Calculated properties

* DyCuOSe (P4/nmm): optPBE-vdW (remark: doubtful: it includes the strain energy of another functional's geometry) ΔEf -1.95 eV atom⁻¹
* intermetallic AgAuIn4 (No. 187), 3:3 superlattice: DFT (PBEsol) ΔEf -0.05 eV atom⁻¹
* Li2Cd2Ag (P4/m), 1 + 1 superlattice: HSE06 hybrid DFT (remark: doubtful: it includes the strain energy of another functional's geometry) ΔEf -0.21 eV atom⁻¹
* SrMg2Ge2 (strontium magnesium germanide) (No. 139): PET-OMat-S (machine-learned potential) ΔEf -0.46 eV atom⁻¹